Within PBEsol against the same mixture relaxed again, LiNb2O5 [Cmcm] (compare: mixture) is found to have a ΔE vs. competing-phase mixture (PBEsol) of 44 meV/atom.